Q: What does r2SCAN+rVV10 give for the (11-23) facet of rhombohedral Ti3Os5Ge2 (titanium osmium germanide) (R-3m) (remark: may be polar)?
A: The surface energy is 3.26 J/m2.

Q: What does r2SCAN+rVV10 give for the (11-20) facet of trigonal PtTiS4 (platinum titanium sulfide) (P3m1)?
A: The surface energy is 1.20 J/m2.

Q: What does r²SCAN give for the (01-13) surface of Ti4ON (P-3m1)?
A: The surface energy is 1.99 J/m2.

Q: What does r²SCAN give for the (210) facet of tetragonal SrSnTe2 (strontium tin telluride) (P4/mmm)?
A: The surface energy is 0.32 J/m2.

Q: What does r²SCAN give for the tetragonal TiScCuSe2S2(210) surface (P4122)?
A: The surface energy is 0.63 J/m2.

Q: What does r²SCAN give for the (001) surface of Ni9SiTe2 (P-4m2)?
A: The surface energy is 0.07 J/m2.

Q: What does r²SCAN give for the tetragonal TaSiS(001) surface (P4/nmm)?
A: The surface energy is 0.06 J/m2.

Task: estimate the r²SCAN result for the (20-23) surface of Zr2Fe3Ni (P63/mmc).
Answer: surface energy 2.36 J/m2